DFT results

compound & system & theory & remark & IR intensity per cell with the field normal to the surface [km/mol] \\
\hline
Si (001) (2×1 phase, H-capped elsewhere) & band of the bend of GeH bonded to three Si (2 modes per cell) at the reacting site after the step Cl* + H* → HCl(g) (with one atom from each of two neighbouring top atoms that aren't dimerised (SiH-Cl and GeH-H); each site atom also has an outer H), cell area 2.4 nm² & r2SCAN+rVV10 & not checked against measurements; this method's intensities are noisy on Si and Ge, and weak ones by twofold or more; the product may have lower forms & 0.2 \\